Computed values

tetragonal InPtNi$_{2}$ (I4/mmm) by r2SCAN meta-GGA -> absorption of a small sphere in water (400 to 700 nm) 20 μm²/μm³, absorption of a small sphere in water (700 to 1350 nm) 4.3 μm²/μm³
tetragonal InAu$_{4}$Ca$_{2}$Ge$_{3}$ (P$\bar{4}$m2) by r2SCAN meta-GGA -> absorption of a small sphere in water (400 to 700 nm) 21 μm²/μm³, absorption of a small sphere in water (700 to 1350 nm) 6.3 μm²/μm³
tetragonal BiBa$_{7}$Sb$_{2}$O$_{2}$ (I4/mmm) by r2SCAN+rVV10 -> absorption of a small sphere in water (400 to 700 nm) 9.5 μm²/μm³, absorption of a small sphere in water (700 to 1350 nm) 4.8 μm²/μm³
orthorhombic ordered LaGe$_{0.5}$Si$_{0.5}$ (Cmc2$_{1}$) by r2SCAN meta-GGA -> absorption of a small sphere in water (400 to 700 nm) 13 μm²/μm³, absorption of a small sphere in water (700 to 1350 nm) 6.1 μm²/μm³
trigonal Al$_{3}$Zn$_{4}$Ag$_{2}$ (P3m1) by r2SCAN meta-GGA -> absorption of a small sphere in water (400 to 700 nm) 4.5 μm²/μm³, absorption of a small sphere in water (700 to 1350 nm) 0.94 μm²/μm³
La2Ir4As3P (P-4m2) by r2SCAN meta-GGA -> absorption of a small sphere in water (400 to 700 nm) 13 μm²/μm³, absorption of a small sphere in water (700 to 1350 nm) 6.3 μm²/μm³
tetragonal AlCuNi$_{2}$ (I4/mmm) by r2SCAN meta-GGA -> absorption of a small sphere in water (400 to 700 nm) 22 μm²/μm³, absorption of a small sphere in water (700 to 1350 nm) 4.8 μm²/μm³
cubic Re$_{24}$Zr$_{5}$ (I$\bar{4}$3m) by r2SCAN meta-GGA -> absorption of a small sphere in water (400 to 700 nm) 7.8 μm²/μm³, absorption of a small sphere in water (700 to 1350 nm) 2.9 μm²/μm³
hexagonal Zn$_{2}$PdCa$_{2}$P$_{3}$ (P6$_{3}$/mmc) by r2SCAN meta-GGA -> absorption of a small sphere in water (400 to 700 nm) 6.6 μm²/μm³, absorption of a small sphere in water (700 to 1350 nm) 8.7 μm²/μm³
SrNi2Sb2 (P4/nmm) by r2SCAN meta-GGA -> absorption of a small sphere in water (400 to 700 nm) 23 μm²/μm³, absorption of a small sphere in water (700 to 1350 nm) 9.2 μm²/μm³
cubic AuNi$_{4}$La (F$\bar{4}$3m) by r2SCAN meta-GGA -> absorption of a small sphere in water (400 to 700 nm) 19 μm²/μm³, absorption of a small sphere in water (700 to 1350 nm) 3.8 μm²/μm³
hexagonal ordered Mg$_{0.5}$Zn$_{4.5}$Ag (P6/mmm) by r2SCAN meta-GGA -> absorption of a small sphere in water (400 to 700 nm) 6.8 μm²/μm³, absorption of a small sphere in water (700 to 1350 nm) 2.3 μm²/μm³